Calculated properties

compound; system; functional; remark; solute segregation energy with respect to the most stable solute site in bulk Mo (negative for attraction) [eV]
O solute occupying an interstitial site at a Σ75 (3 -4 0)/(2 -11 10) asymmetric boundary in bcc Mo, θ = 52.2°; site ranked 88 of 142 by stability with a machine-learned interatomic potential (1 = most stable), 0.67 solute atoms/nm²; DFT-r2SCAN; not checked against measurements; -0.99